[HSE06] AsGa, Si substitutional on Ga complexed with a Se substitutional on As (Si_{Ga}–Se_{As}): transition level above valence band (+2/0) = 1.08 eV, transition level below conduction band (+2/0) = 0.27 eV
[r2SCAN] α-quartz GeO2 in P3_121, no. 152, migration of the Cl_{O}–Vac_{O} pair, q=+1: migration barrier (along [0 0 1]) = 3.52 eV, top of the highest hop in which the guest moves = 3.52 eV, upper bound on the migration barrier (in all three dimensions) = 3.64 eV
[r2SCAN] LaRh2P2 in P4/nmm, (001) surface, ending in La over Rh: work function = 2.64 eV
[r2SCAN+rVV10] AgCd2InS4(0 0 1) surface in I-42m, no. 121, terminated by a half-occupied layer of Cd, with 2 S beneath: calculated gap at face = 1.08 eV